Simulation summary

Ag2AlGaS2Te2 [P1] by HSE06 => hole mass (harmonic mean over directions) 0.360 m_e, energy of mixing from AgAlSTe and AgGaSTe in the Cc structure 0.595 meV/atom
HgP2 [Pna21] by r²SCAN => hole mass (harmonic mean over directions) 0.433 m_e
Sr6As3ICl2 [C2/m] by PBEsol+D3(BJ) => hole mass (harmonic mean over directions) 0.576 m_e
Ba2HgS2Br2 [C2/m] by HISS+SOC (remark: doubtful) => hole mass (harmonic mean over directions) 1.568 m_e
BaPb3O4 [I4mm] by r²SCAN (remark: doubtful: it relaxed to a cell whose proportions differ from the given one's by over 8%) => hole mass (harmonic mean over directions) 2.267 m_e
HfPb2GeO8 [Imm2] by LDA (remark: doubtful: the gap is so narrow that the bands may be inverted) => hole mass (harmonic mean over directions) 1.614 m_e
Bi4S3SeTe2 [R3m] by r2SCAN+rVV10 => hole mass (harmonic mean over directions) 0.637 m_e
SrHgC2O6 [R-3] by PBEsol => hole mass (harmonic mean over directions) 1.918 m_e, shear modulus (Hill average) 14.56 GPa, Young's modulus (Hill average) 41.09 GPa, elastic constant C11 115.8 GPa, elastic constant C12 92.00 GPa
ScInAl2N4 [Cm] by LDA (remark: doubtful) => hole mass (harmonic mean over directions) 0.692 m_e
HgTa2O6 [Imm2] by r²SCAN => hole mass (harmonic mean over directions) 2.409 m_e
Rb2CaMgF6 [Fm-3m] by MS2 (remark: doubtful) => hole mass (harmonic mean over directions) 3.015 m_e
Ba2ZrPdO6 [Fm-3m] by LDA (remark: doubtful) => hole mass (harmonic mean over directions) 2.355 m_e
Li2Mg2TlGaO6 [C2] by LAK => hole mass (harmonic mean over directions) 1.070 m_e
Ba2TeI2 [R-3m] by LDA => hole mass (harmonic mean over directions) 0.738 m_e
RbInSbH [P3m1] by HLE17 (remark: doubtful) => hole mass (harmonic mean over directions) 0.175 m_e
SnZn4Se5 [Imm2] by r²SCAN => hole mass (harmonic mean over directions) 1.313 m_e
Mg2SnGeO6 [R3] by optPBE-vdW => hole mass (harmonic mean over directions) 1.967 m_e, shear modulus (Hill average) 84.39 GPa, Young's modulus (Hill average) 213.6 GPa, highest zone-centre vibration of the computed cell 635.7 cm⁻¹, Poisson's ratio (Hill average) 0.265, longitudinal speed of sound in a polycrystal 7.172 km/s
CaMg2As2O8 [P-3] by PBEsol (remark: doubtful) => hole mass (harmonic mean over directions) 7.948 m_e
IrRh3P4S4 [R3] by r²SCAN => hole mass (harmonic mean over directions) 0.481 m_e, highest zone-centre vibration of the computed cell 468.9 cm⁻¹, energy of mixing from IrPS and RhPS in the P213 structure -0.501 meV/atom
La2HfZrN2O4 [C2] by r²SCAN => hole mass (harmonic mean over directions) 1.238 m_e, highest zone-centre vibration of the computed cell 826.8 cm⁻¹, energy of mixing from LaHfNO2 and LaZrNO2 in the I212121 structure 0.045 meV/atom
CsRbAs2F8 [C2] by r²SCAN (remark: doubtful) => hole mass (harmonic mean over directions) 7.096 m_e
NaHgBiF6 [P3] by r²SCAN => hole mass (harmonic mean over directions) 1.998 m_e, shear modulus (Hill average) 31.30 GPa, Young's modulus (Hill average) 83.77 GPa, elastic constant C11 125.3 GPa, elastic constant C12 62.32 GPa
BaSrZnTeO6 [F-43m] by PBEsol (remark: doubtful) => hole mass (harmonic mean over directions) 1.111 m_e
LiAgCaPbBr6 [R3] by AM05 => hole mass (harmonic mean over directions) 3.286 m_e